{"compound": "ordered W0.75Mo0.25Se2", "space_group": "P-6m2", "method": "rev-vdW-DF2", "formation energy [eV atom⁻¹]": -0.58}
{"compound": "Mg3O2Se", "space_group": "P-3m1", "method": "WC", "formation energy [eV atom⁻¹]": -2.02}
{"compound": "Hg2PBr", "space_group": "R3m", "method": "DFT-PBEsol", "formation energy [eV atom⁻¹]": -0.14}
{"compound": "ordered Sc0.75Al0.25N", "space_group": "P4/mmm", "method": "DFT-PBEsol", "formation energy [eV atom⁻¹]": -1.80}
{"compound": "CuSn7O8", "space_group": "Cm", "method": "rev-vdW-DF2", "formation energy [eV atom⁻¹]": -1.19}
{"compound": "ordered In0.5Ga0.5Se", "space_group": "P-6m2", "method": "DFT (LDA)", "remark": "doubtful: it includes the strain energy of another functional's geometry", "formation energy [eV atom⁻¹]": -0.49}
{"compound": "alpha-Ga4GeO8", "method": "DFT-PBE", "formation energy [eV atom⁻¹]": -1.80}
{"compound": "V2LuBa3O9", "space_group": "P63/mmc", "method": "PBE+U", "formation energy [eV atom⁻¹]": -3.13}
{"compound": "TaYLi4O6", "space_group": "C2", "method": "DFT-PBEsol", "formation energy [eV atom⁻¹]": -2.72}
{"compound": "Zr3TaC4", "space_group": "P-6m2", "method": "revPBE", "remark": "doubtful: it includes the strain energy of another functional's geometry", "formation energy [eV atom⁻¹]": -0.62}
{"compound": "TiSiO4", "space_group": "F-43m", "method": "DFT-PBE", "formation energy [eV atom⁻¹]": -2.91}
{"compound": "AlLu4LiSe8", "space_group": "F-43m", "method": "DFT-PBEsol", "formation energy [eV atom⁻¹]": -1.54}
{"compound": "Hg2PI", "space_group": "P3m1", "method": "PBE+D3(BJ)", "formation energy [eV atom⁻¹]": -0.09}
{"compound": "CdSnO2", "space_group": "P4mm", "method": "MACE-MPA-0 (machine-learned potential)", "remark": "doubtful: it includes the strain energy of another functional's geometry", "formation energy [eV atom⁻¹]": -1.13}
{"compound": "In2Te5", "space_group": "I4/m", "method": "DFT-PBEsol", "formation energy [eV atom⁻¹]": -0.20, "measured": "In2Te5 (phase not stated): formation enthalpy = -175.3 kJ/mol (298.15 K)"}
{"compound": "cadmium thiogallate (Ga2CdS4)", "method": "PET-OMat-S (machine-learned potential)", "formation energy [eV atom⁻¹]": -0.69}
{"compound": "VNbMoSi6", "space_group": "P2", "method": "SevenNet-l3i5 (machine-learned potential)", "formation energy [eV atom⁻¹]": -0.48}
{"compound": "ordered CdSe0.5Te0.5", "space_group": "R-3m", "method": "DFT-PBE", "remark": "doubtful: it includes the strain energy of another functional's geometry", "formation energy [eV atom⁻¹]": -0.36}
{"compound": "NbBiBa2O6", "space_group": "I4/m", "method": "DFT-PBEsol", "formation energy [eV atom⁻¹]": -2.60}
{"compound": "VSiC2", "space_group": "P3m1", "method": "LAK", "formation energy [eV atom⁻¹]": -0.10}
{"compound": "ordered Ga0.4Al0.6P0.8As0.2", "space_group": "R3m", "method": "DFT-PBE", "formation energy [eV atom⁻¹]": -0.52}
{"compound": "Ge11Si", "space_group": "Cm", "method": "DFT-PBEsol", "remark": "doubtful: it includes the strain energy of another functional's geometry", "formation energy [eV atom⁻¹]": 0.01}
{"compound": "Sn2Mg5O7", "space_group": "C2/m", "method": "optB86b-vdW", "remark": "doubtful: it includes the strain energy of another functional's geometry", "formation energy [eV atom⁻¹]": -2.39}
{"compound": "ordered Mg0.75Zn0.25O", "space_group": "P4/mmm", "method": "SevenNet-l3i5+D3(BJ) (machine-learned potential)", "formation energy [eV atom⁻¹]": -2.47}